crystal  system  method  remark  stable charge across the gap of Si [e]
Si dangling bond (backed by three O) with added SH near the interface of nitrided SiO2 on Si(001)  within non-crystalline SiO2, 5.9 Å from interface no. 1  DFT-HSE06  one site in one model; shallow levels aren't counted; a lower structure may be missing  0.00
Si on Hf's site near the interface of HfO2/SiO2 on Si(001)  0.2 Å into the a-SiO2 layer from interface 3, its second interface with HfO2, bonded to 6 O  DFT-r2SCAN  one site in one model; shallow levels aren't counted  0.00
near-interface Si dangling-bond defect in HfO2/Si(001) (three Si neighbors) after substitution of Sb for the undercoordinated atom  top interface HfO2/Si(001), no. 1, 0.6 Å on the Si side  DFT-HSE06  one site in one model; shallow levels aren't counted  0.00
vacant O site near the interface of the Al2O3/SiO2 stack on the (001) face of Si  interface no. 4, lower (001) face of Si/amorphous SiO2, 2.6 Å from the interface into the SiO2, site coordinated by 2 Si  DFT-HSE06  one site in one model; shallow levels aren't counted  0.00
near-interface O vacancy in Si4O5N2/Si(001)  0.6 Å from interface 2 on the Si side  DFT-HSE06  one site in one model; shallow levels aren't counted; a nearby site is lower; a lower state of another sort isn't counted  0.00
dangling bond on twofold Si-coordinated N with H added near the Si3N4/Si(001) interface  0.6 Å from interface 1 on the Si side  DFT-r2SCAN  one site in one model; shallow levels aren't counted; a lower structure may be missing  0.00
near-interface O vacancy in Si2N2O/Si(001)  d = 2.3 Å from interface 1 into a-Si2N2O, local coordination 2 × Si  TASK  one site in one model; shallow levels aren't counted  0.00
vacant O site near the interface of the Hf0.5Zr0.5O2/SiO2 stack on the (001) face of Si  interface 2 (first one between SiO2 and Hf0.5Zr0.5O2), 0.9 Å into a-SiO2, site with bonds to 1 Si and 1 Zr  TASK  one site in one model; shallow levels aren't counted; includes a wider rearrangement of the stack  2